Calculations on an Al atom occupying a Sn lattice site in Ti3Sn (space group Pm-3m) (1 out of 8) with HISS yield a N(E) within ~0.4 eV of EF of 0.793 states/eV per atom.

With PBEsol, we obtain for a P atom occupying a Si lattice site (site 1 of 8) in GeSi8C (space group R3m) (1 out of 32) a N(E) within ~0.4 eV of EF of 0.096 states/eV per atom.

Calculations on neutral Mo on the W site (site 1 of 2) in NbW4MoC6 (space group P-6m2) (supercell of 48 atoms) with PBEsol yield a N(E) within ~0.4 eV of EF of 0.280 states/eV per atom.

Calculations on a neutral vacancy on the O sublattice (next to 1 Mg, 2 Sn and 1 Zn) in Mg3ZnSn2O8 (space group Imm2) (supercell of 28 atoms) with r2SCAN+D3(BJ) yield a calculated largest eigenvalue gap in the neighborhood of the Fermi level of 1.723 eV and a calculated HOMO-LUMO energy gap ΔEHL of 1.723 eV.